| Crystal | Symmetry | Theory | Net moment [μB per atom] |
|---|---|---|---|
| ZrSnF₆ | Fm3̄m | r2SCAN | 0.00 |
| TiO2 | Pnnm | r2SCAN | 0.00 |